Calculated properties

| formula | symmetry | functional | volume-normalised absorption cross-section of a small spherical particle in water over 400–700 nm [μm²/μm³] | volume-normalised absorption cross-section of a small spherical particle in water over 700–1350 nm [μm²/μm³] |
|---|---|---|---|---|
| CaAgSn3 | Cmmm | DFT-r2SCAN | 18 | 4.0 |
| CaCoGa5 | P4/mmm | DFT-r2SCAN | 10 | 4.0 |
| Pd3RhSe8 | R-3m | r2SCAN+rVV10 | 15 | 4.8 |
| Zr3OsCu | Cmcm | DFT-r2SCAN | 14 | 4.5 |